DFT results

At the r²SCAN level, orthorhombic intermetallic ZrVGa (space group Pnma, #62) shows a states at the Fermi level of 0.49 per eV per atom.